Calculated properties

r²SCAN on r²SCAN+rVV10 geometries predicts that a Hf atom (in C6H18HfN3O3; bonded to 3 N and O, and to 2 O of the surface) of the adsorbed product of the step O-Hf(NMe2)3* + O3 → O-Hf(NMe2)2(NMeCH2-OOOH)* (earlier: Hf(NMe2)4 binds at O-H and loses NMe2 as HNMe2) on hydroxylated m-HfO2(-111) with terminal and bridging OH coverages of 2.3 and 2.3 nm⁻² (coverage 0.76 per nm²) (remark: the product may have lower forms) has a ground-state partial charge on Hf from Bader analysis of 2.46 e, a Bader charge on core-ionised Hf, counting the hole's positive charge of 2.51 e and a Bader electrons gained by the adsorbate upon core-hole creation (overestimates the charge transfer) of 0.35.